Co-for-Ru substitution at the Σ5 (210)[001] symmetric tilt grain boundary in RuAl of CsCl type, solute swapped for a Ru atom 1.5 Å from the plane of the boundary, one per 1.19 nm² of boundary area by DFT-r2SCAN (remark: not checked against measurements) → solute segregation energy, referenced to a substitutional site in bulk RuAl (negative values favour segregation) 0.03 eV
Ni substituting for Al at the RuAl(110)/Ti-terminated TiN(111) coincidence interface, 1 solute per 1.64 nm², 13:21 surface unit cell match, twist angle 11.3°, TiN strain 1.7% and -1.2% by DFT-PBEsol (remark: not checked against measurements; an idealized interface, with no sites tried inside the TiN) → E_seg at the most stable segregation site, relative to a substitutional site in bulk RuAl (negative if bound) -0.38 eV
P substituting for Ru at the coincidence interface of RuAl(110) with O-terminated α-quartz SiO2(0001), one solute atom per 1.26 nm², matched at 10:6 surface cells, rotated by 0°, SiO2 strained by 1.1% and -1% by DFT-PBEsol (remark: not checked against measurements; an idealized interface, with no sites tried inside the SiO2; the partner has distorted; the interface was relaxed in a higher electronic state) → E_seg at the most stable segregation site, relative to a substitutional site in bulk RuAl (negative if bound) -3.36 eV